Simulation summary

Compound & Space group & System & Theory & Remark & E$_f$ [eV per atom] & lab value \\
\hline
tetragonal RbLaSn₂S₆ & P4/mmm, no. 123 & - & DFT-r2SCAN & doubtful: it includes the strain energy of another functional's geometry & -1.02 & - \\
V$_2$Nb$_4$C$_3$N$_3$ & P3m1, #156 & - & DFT-PBEsol & - & -0.85 & - \\
Sn$_6$Re$_6$Lu & P6/mmm, #191 & - & DFT-PBE & doubtful: it includes the strain energy of another functional's geometry & 0.29 & - \\
CuSe & Fm-3m & - & SCAN & doubtful: it includes the strain energy of another functional's geometry & -0.07 & CuSe (α, P63/mmc): formation enthalpy = -39.5 kJ/mol (298.15 K, direct synthesis calorimetry) \\
MnNbN & I4$_1$md, #109 & - & WC & doubtful: it includes the strain energy of another functional's geometry & -0.70 & - \\
Zn$_6$Se$_5$Te & P3m1, #156 & - & DFT-PBE & - & -0.65 & - \\
AlIn$_2$ScO$_6$ & R3, #146 & R3 chemical order, 46% hetero-pairs & DFT-PBEsol & - & -2.44 & - \\
BaSrZrNbO6 & F-43m & - & DFT-PBEsol & - & -3.18 & - \\